Crystal & Symmetry & Theory & Result \\
\hline
alpha-PtTi & - & RPBE & E_form -0.91 eV atom⁻¹ \\
GdFe3(BO3)4 & R32 & r2SCANh & bulk elastic modulus 187 GPa \\
CsCl-type PtSc & - & r²SCAN & energy of cohesion 6.16 eV atom⁻¹ \\
CeNaP2Se6 & No. 14 & vdW-DF3-opt2 & spin moment at the Ce site 0.98 μ_B \\